Simulation summary

Q: What does harmonic transition-state theory on rev-vdW-DF2 give for the reaction Ti(N(CH3)2)2Cl2* + Si* → Ti(N(CH3)2)2Cl* + SiCl* on Si-terminated C54-TiSi2(111) precovered with 8.8 Si per nm² (1.82 nm² of surface per periodic cell) (remark: this method missed its lab check on clean surfaces' barriers; the search may have missed a lower arrangement of the layer; the barrier may be too low, as DFT didn't follow the whole path; may be too fast, as any rise to the separated fragments isn't counted)?
A: The log10 of the forward rate constant in s⁻¹ at 200 °C, per site at unit coverages is 8.5, the log10 of the forward rate constant in s⁻¹ at 300 °C, per site at unit coverages is 8.9 and the log10 of the forward rate constant in s⁻¹ at 400 °C, per site at unit coverages is 9.2.

Task: estimate the RPBE result for Al3Ir (No. 194) (structure type Na3As, tensile axis ∥ [2-1-10], other σ_ij = 0) (remark: the same calculation in r2SCAN missed its lab check; in r2SCAN an instability sets in before the peak).
Answer: ideal tensile strength (first maximum of the true stress) 18.6 GPa

Task: estimate the LC-ωPBE-D3(BJ)/SMD//B3LYP-D4 result for the Si-Si bond-cleavage reaction of SiH2(NH2)-SiH3 with HF in aqueous medium (Si-rich silicon nitride cluster model) (associative pathway, 3 additional explicit waters, etchant concentration 1 mol/L) (remark: this method missed its lab check).
Answer: ΔG of the product complex vs. separated reactants (25 °C) -133.7 kJ/mol

Q: What does ωB97X-D3(BJ) give for the transition state of the gas-phase ligand exchange SiHCl3 + Si(CH3)3(N(CH3)2) → SiHCl2N(CH3)2 + SiCl(CH3)3 (singlet path)?
A: The distance between the Si and Cl atoms of the bond being broken is 2.43 Å, the Si-Cl Mayer bond order (breaking bond) is 0.52, the distance between the Si and N atoms of the bond being broken is 2.09 Å, the Si-N Mayer bond order (breaking bond) is 0.58, the length of the forming Si–N bond is 1.83 Å and the forming-bond Si-N Mayer BO is 0.85.

Q: What does r2SCAN on HSE06 geometries give for the complex formed by a Be-for-Al substitution and H in an interstitial position in wurtzite aluminum nitride (charge -1, spin 1/2, about Cs symmetry, nucleus: N with 1 Be at 1.86 Å, 3 Al at 1.87 to 1.91 Å and 1 H at 2.01 Å, 2.01 Å from the atom with the most spin, mean of 2 alike) (remark: this charge is never the stable one)?
A: The e²Qq/h (¹⁴N) is 0.36 MHz and the N↑ − N↓ in the atom's Voronoi cell is 0.090 electrons.

Task: estimate the HSE06 result for a Sn-for-Hf substitution in zircon-type hafnium silicate (total spin moment of 1 μB in the +1 charge state and 0 μB in the 0 charge state).
Answer: mass-weighted displacement ΔQ between charge states +1 and 0 3.43 amu^½ Å and max. atomic displacement, +1/0 0.41 Å

Task: estimate the HSE06 result for N on As's site next to Sn on Ga's site in zinc-blende GaAs (F-43m) (in its lowest form at each charge).
Answer: (0/-) thermodynamic transition level above the valence band edge 1.10 eV, pressure coefficient of ε(0/-1) − E_V 26 meV/GPa and shift per unit pressure of the (0/-1) trap depth measured from the conduction band edge, E_C − E_T 92 meV/GPa

Q: What does BEEF-vdW on rev-vdW-DF2 geometries give for an ordered monolayer of the carboxylic acid C12H25NO2 (R-COOH → RCOO* + H*, R = 11-aminoundecyl, H* on a surface anion) on (-111) face of bare monoclinic HfO2 (molecules packed at 2.29 per nm², 1 to a cell) (remark: this kind of calculation missed its lab check; such changes were mostly too negative)?
A: The Φ_coated − Φ_uncoated (step in E_vac at zero band bending) is -1.92 eV.

Task: estimate the rev-vdW-DF2 result for the band of the wag of H bonded to Mo and Si (mixed with the motion of the slab's own bonds; one mode per cell) at the reacting site after the step Si2H6 → SiH3* + SiH3* on Mo(110) (clean) (cell covering 1.1 square nanometres) (remark: such values missed their lab check in r2SCAN+rVV10; the product may have lower forms).
Answer: harmonic vibrational frequency 312 cm^-1

Task: estimate the r2SCAN + T-matrix and Boltzmann transport result for a Sc-for-C substitution in 4H-silicon carbide (4H, Sc displaced from the h C lattice site like an interstitial adjacent to a vacancy, +3 charge state, 2 unpaired electrons, no free-carrier scattering, directional average) (remark: this method missed its lab check on dopants that give free carriers; the defect's scattering is probably a little low; leaves out scattering by the defect's spin or reorientation; rough, as it's largely extrapolated to long waves).
Answer: lattice thermal conductivity at 300 K for a defect concentration of 1 × 10²¹ cm⁻³ 54.6 W m⁻¹ K⁻¹

Q: What does r2SCAN+rVV10//rev-vdW-DF2 give for AlI3 on Al/Ni-terminated NiAl(110) with 3.0 Me-amd nm⁻² preadsorbed (1.64 nm² cell, Me-amd: N,N'-dimethylacetamidinate) (remark: the same calculation in rev-vdW-DF2 missed its lab check on clean surfaces; a pose with a barely broken bond is lower; an adsorbed state may be short-lived; it may split as it lands; the clean surface's cell may differ in width; it binds differently on the clean surface)?
A: The change in adsorption energy relative to the clean surface (positive = weaker binding) is 1.62 eV.

Q: What does RPBE on rescaled r2SCAN geometries give for an excess hydrogen atom in a-Ru80P20 (average over simulation cells, lowest-energy site half occupied, in equilibrium with H2 treated as an ideal gas) (remark: the same calculation in r2SCAN missed its lab check on diffusion barriers; a learned potential made the glass)?
A: The decadic logarithm of the 25 °C gas pressure in bars is 10.8, the decadic logarithm of the 100 °C gas pressure in bars is 10.0 and the decadic logarithm of the 400 °C gas pressure in bars is 8.5.

Q: What does r2SCAN+rVV10 give for the etch step F(g) → F (on the site's own C), with the surface's C-C parted (the first reaction of F• near the C-C back bond of (*C)2(*CF)CF) on F-terminated diamond(100)-(2×1) with one F per dimer atom (simulation cell with a 1.01 nm² cross-section parallel to the surface)?
A: The d(C–F) of the new bond in the product is 1.35 Å.

Q: What does ωB97M-V//r2SCAN+rVV10 give for the reaction O-Ru(C5H5)* + H2O → O-Ru(OH)* + CpH (co-reactant's ligand exchange; following O-H* + RuCp2 → O-Ru(C5H5)* + CpH; the grafted Ru is bonded to one O and one OH of the surface) on hydroxylated α-cristobalite SiO2(101) with 4.9 single silanols per nm² (cell cross-section 1.63 nm² parallel to the surface) (remark: not checked against measurements; the product has a lower form)?
A: The ΔE_rxn from the separated reactants to the separated products is 2.38 eV, the E(adsorbed products) − E(separated reactants), before desorption is 0.46 eV and the energy needed to release the adsorbed product into the gas phase is 1.92 eV.

Task: estimate the PBEsol on r2SCAN geometries result for O on N's site (in the electrode's outer plane; nearest its centre are O at 0.0 Å, Ti at 2.1 Å and Ti at 2.1 Å) in a stack of O-enriched TiN(001)/monoclinic ZrO2(010)/TiN(001) heterostructure (O excess of 5.5 nm⁻²) (remark: atoms' shifts narrowly missed their lab check; one small model of the interface).
Answer: defect-induced ΔE_B(Ti 2p) (initial state, one atom 2.1 Å from the defect center, lower of 2 distinct values there) 0.05 eV, initial-state Ti 2p core-level shift (CLS) in binding energy due to the defect for a single atom at 2.1 Å from its centre (higher in value of 2 inequivalent sites there) 0.31 eV, defect-induced initial-state Ti 2p core-level shift for one atom 2.2 Å from the defect center 0.11 eV, defect-induced Ti 2p core-level binding energy shift (initial-state approximation, mean of 2 atoms at 2.3 Å from the defect centre) -0.01 eV, defect-induced O 1s core-level binding energy shift (initial-state approximation, mean of 2 atoms at 2.8 Å from the defect centre) -0.01 eV and defect-induced N 1s core-level binding energy shift (initial-state approximation, mean of 4 atoms at 2.9 Å from the defect centre) 0.01 eV

Task: estimate the r2SCAN+rVV10 result for the reaction Ga* + pyridine(g) → Ga(py)* (py = pyridine) at a top Ga atom (originally bonded to 5 F) on GaF3(01-12) slab at its fivefold-coordinated site (simulation cell with a 2.01 nm² cross-section parallel to the surface) (remark: not checked against measurements).
Answer: reaction energy of the ligand's uptake -2.30 eV

Q: What does r2SCAN ΔSCF on r2SCAN+rVV10 geometries give for a Ga atom (bonded to 3 C, and to Ge of the surface) of intact adsorbed GaMe3 on adsorbate-free Ge(100) with buckled Ge-Ge dimers in a p(2×2) arrangement (at a coverage of 0.78/nm²) (remark: not checked against measurements; at best metastable, as a reacted form is lower)?
A: The Ga 2p3/2 BE shift vs. Ga with 3 C neighbors in gaseous Me3Ga is -2.96 eV, the initial-state contribution to the Ga 2p3/2 core-level binding-energy shift relative to Ga bonded to 3 C in gaseous GaMe3 is -0.72 eV and the final-state (screening) contribution to the Ga 2p3/2 core-level shift relative to Ga bonded to 3 C in gaseous GaMe3 is -2.24 eV.

Q: What does rev-vdW-DF2 give for CoH(PF3)4(ads) on (Co,Si)-terminated CoSi(100) with H preadsorbed at 10.2 nm⁻² (1.56 nm² of surface per periodic cell) (remark: this method missed its lab check on clean surfaces)?
A: The ΔE_ads (negative for stable adsorption) is -0.59 eV and the change in adsorption energy relative to the clean surface (positive = weaker binding) is 0.13 eV.

Task: estimate the r2SCAN result for an O atom (bonded to 3 In at 2.05 to 2.13 Å) in amorphous indium-gallium oxide (3:1 In:Ga) (defect-free, melt-quenched sample 8) (remark: such values missed their lab check; a learned potential made the glass).
Answer: nuclear quadrupole coupling constant C_Q of ¹⁷O 5.34 MHz and η_Q 0.49

Q: What does optB88-vdW on rev-vdW-DF2 geometries give for an ordered monolayer of the thiol C8H18S (R-SH → RS* + H*, R = octyl, H* on a surface anion) on bare (110)-oriented RuO2 surface (molecules packed at 5.1 per nm², 2 to a cell) (remark: not checked against measurements; r2SCAN+rVV10's magnetism here may be an artefact; noisy by about 0.05 eV)?
A: The work function of the bare surface is 5.75 eV.

Q: What does LAK on r2SCAN geometries give for GaP (F-43m) with Sn on 3.12% of the Ga sites (7.7×10²⁰ cm⁻³) (periodic array of neutral dopants, at the undoped r2SCAN lattice, no spin-orbit coupling) (remark: the same calculation in HSE06 missed its lab check)?
A: The calculated ΔE_g (undoped host, same electron density, jellium background) is 0.000 eV.

Q: What does TASK give for the C_Ga defect near the interface of Si3N4 with the polar faces of GaN (0.5 Å inside GaN from interface 1, Si3N4/GaN on the (0001) Ga face) (remark: one site in one model; a metastable level in HSE06; includes a wider rearrangement of the stack; the same calculation in HSE06 missed its lab check)?
A: The (0/-1) charge transition level above the VBM of GaN is 1.93 eV.

Task: estimate the r2SCAN+rVV10 result for the reaction HI(g) → I(surface) + 1/2 H2(g) on I-adsorbed Au(100) (θ = 5.9 I/nm², initially adsorbate-free surface) (simulation cell with a 1.34 nm² cross-section parallel to the surface) (remark: this method missed its lab check).
Answer: integral reaction energy at this coverage, averaged from zero coverage -1.40 eV

Q: What does PBEsol give for the band of the W-C stretch of C bonded to O, Ru and W (mixed with the skeletal bend at C bonded to O and W; skeletal bend at W bonded to four C and four Ru; 2 modes per cell) at the reacting site after the step W(CO)5* → W(CO)4* + CO* (earlier: W(CO)6 dissociates at its bond to CO) on Ru(0001) (clean) (cell covering 1.0 square nanometres) (remark: such values missed their lab check in r2SCAN+rVV10; the product may have lower forms)?
A: The intensity-weighted mean harmonic frequency is 468 cm^-1.

Task: estimate the ωB97M-V/SMD//B3LYP-D4 result for the aqueous cleavage of the Si-N bond of Si(NHSiH3)(OH)2-NHSiH3 (a cluster model of silicon nitride) by two HF (3 further explicit waters, etchant at 1 mol/L, its parts already together, associative path) (remark: this method missed its lab check).
Answer: reactant complex (RC) electronic energy relative to infinitely separated reactants -50.0 kJ/mol, electronic energy of TS1 (Si–F bond formation) relative to the isolated reactants -29.2 kJ/mol, electronic energy of INT1 (adduct) relative to the isolated reactants -92.1 kJ/mol, ΔE_elec of INT2 (adduct) vs. separated reactants -93.2 kJ/mol, electronic energy of TS2 (Si-N bond cleavage) relative to the separated reactants -71.8 kJ/mol and electronic energy of the exit-channel complex relative to the separated-reactant asymptote -113.6 kJ/mol

Q: What does r2SCAN give for the complex formed by an Al-for-Ti substitution and a F-for-O substitution in tetragonal strontium titanate (No. 140) (charge 0, on the O site with 2 Ti at 1.96 Å and 4 Sr at 2.76 Å, atom: F with 1 Al at 1.95 Å, 1 Ti at 2.21 Å and 4 Sr at 2.71 to 2.84 Å, part of the defect)?
A: The ground-state Bader charge of F is -0.89 e.

Q: What does r2SCAN give for a Zn atom (bonded to 4 O; 3.22 Å from the defect) (the higher in coupling of 2 such) at an O vacancy (charge 0; the missing O was bonded to 2 In and 2 Zn; nearest metals In at 1.7 Å, Zn at 2.1 Å, Zn at 2.4 Å, In at 2.6 Å and Zn at 3.2 Å) in amorphous In-Zn oxide (In:Zn = 1:2) (remark: such values missed their lab check; a learned potential made the glass; it may ionize in a larger cell)?
A: The ⁶⁷Zn quadrupolar coupling constant C_Q is 27.2 MHz and the η_Q is 0.62.

Task: estimate the HSE06 result for an O vacancy with added 2 F near the interface of amorphous SiO2 on β-Ga2O3(-201) (1.0 Å into the β-Ga2O3 from interface 1) (remark: one site in one model; not checked against measurements).
Answer: binding energy (positive if bound) relative to 2 separate atoms of interstitial F 5.7 Å into the amorphous SiO2 (Fermi level at the VBM of β-Ga2O3) -0.57 eV, binding energy (positive if bound) relative to 2 separate atoms of interstitial F 5.7 Å into the amorphous SiO2 (Fermi level at mid-gap of β-Ga2O3) 1.63 eV and binding energy (positive if bound) relative to 2 separate atoms of interstitial F 5.7 Å into the amorphous SiO2 (Fermi level at the CBM of β-Ga2O3) 0.58 eV

Task: estimate the r2SCAN result for a Zn atom (bonded to 4 O; 2.81 Å from the defect) at interstitial H (charge +1; as a hydroxyl; nearest metals In at 2.4 Å, Zn at 2.4 Å, Zn at 2.5 Å, Zn at 2.6 Å and Zn at 2.7 Å) in amorphous In-Ga-Zn oxide (In:Ga:Zn = 2:1:3) (remark: such values missed their lab check; a learned potential made the glass).
Answer: ⁶⁷Zn quadrupolar coupling constant C_Q 23.1 MHz and η_Q 0.46

Q: What does PBEsol ΔSCF on r2SCAN+rVV10 geometries give for an O atom (bonded to C and Si) of intact adsorbed Si(OEt)4 on bare TiN(100) (coverage 0.86 per nm²) (remark: its lab check passed, but had no case like this; the hole is probably overscreened in this small cell)?
A: The O 1s BE (vs. E_F, one-point calibration to experiment) is 533.07 eV.

Q: What does r2SCAN give for an As vacancy near the interface of Al2O3 on In-terminated InAs(001) (2.0 Å into the InAs from interface 1, the upper cation-terminated (001) face of InAs against Al2O3, at a site bonded to 4 In) (remark: one site in one model; includes a wider rearrangement of the stack; the defect moves or rebonds away from this site; not converged with the cell's size; the same calculation in HSE06 missed its lab check)?
A: The U_eff = E(q+1) + E(q−1) − 2E(q) at q = -2 is -0.69 eV.

Q: What does PBEsol on r2SCAN geometries give for one impact of a neutral 50 eV Ar atom on Si(111), with one Cl on each top Si atom (incident along the normal, aimed at a point 0.1 Å from the highest Si atom, on a line that passes 0.10 Å from Cl 2.1 Å above the top and 0.10 Å from Si at the top, slab at 0 K) (remark: not checked against measurements; the slab is thin for this impact; one trajectory, not a mean)?
A: The E(relaxed slab) + E(departed species at rest) − E(initial slab) − E(free projectile) is 6.00 eV.